Calculated properties

With PBEsol, we obtain for Cr₂GaAs in No. 4 a volume of 13.1 Å³/atom. Calculations on NbWS₄ in No. 164 (-2.25% (0001) biaxial strain, out-of-plane dimension fixed) with GFN1-xTB (tight binding) yield a density of states within about 0.4 eV of the Fermi level of 0.503 states/eV per atom. With PBEsol, we obtain for NbMoN2 in P-3m1 (+3% biaxial strain in the (0001) plane, other dimensions held) a mean distance to the nearest neighbour of 2.202 Å, a shortest distance from Mo to its first shell of neighbours of 2.185 Å and a longest distance from Mo to its first shell of neighbours of 2.201 Å. With r2SCAN, we obtain for Sr₂HfPbO₆ in No. 225 (at a pressure of 3 GPa) a lattice constant a of 8.279 Å, a density of 7.688 g/cm³ and a mean distance to the nearest neighbour of 2.217 Å. With HSE06@PBE, we obtain for MgCd₄O₅ in No. 8 (at a pressure of 10 GPa) a calculated smallest direct gap of 1.463 eV. Calculations on InScGaAlO6 in R3 (+0.75% uniaxial strain along [0001]) with PBEsol yield a volume of 10.6 Å³/atom. With PBEsol, we obtain for CrFePtPd in No. 25 a density of states within about 0.4 eV of the Fermi level of 0.950 states/eV per atom and a largest spin moment on one atom of 2.813 μB. With PBE, we obtain for Al2AsSb in R3m a hole mass (harmonic mean over directions) of 0.177 m_e, a shear modulus (Hill average) of 33.06 GPa, a Young's modulus (Hill average) of 82.91 GPa, an elastic constant C11 of 104.7 GPa and an elastic constant C12 of 33.29 GPa. Calculations on SnGe in No. 119 (+1% equibiaxial strain in (110)) with PET-OMAD-S (machine-learned potential) yield a volume of 22.8 Å³/atom. Calculations on Nb₃Ga₂ in No. 127 with PBE yield an energy of formation of -0.36 eV/atom. Calculations on InAl₂As₃ in No. 119 with GW (G0W0 from PBE) yield a calculated smallest direct gap of 2.028 eV. With PET-OMat-S (machine-learned potential), we obtain for WC₂SiO₈ in No. 6 a volume of 12.0 Å³/atom.